First-principles data

GGA-PBEsol predicts that a (0001)-oriented surface of HfGe2 (P6222) (slab thickness = 16.3 Å) (remark: doubtful) has a density of states within about 0.2 eV of the Fermi energy of 0.452 states/eV per atom.

GGA-PBEsol gives the (110) surface of HfPdAgAl (F-43m) (9.1 Å film) a surface energy of 1.57 J/m².